Calculated properties

[rev-vdW-DF2] CHCHCHCCHO adsorbed on the Ir (111) facet: shortest C–Ir bond length between adsorbate and surface = 2.02 Å, shortest O–Ir bond length between adsorbate and surface = 2.11 Å, longest C-C bond length in the adsorbate = 1.48 Å, adsorbate C–O bond length = 1.27 Å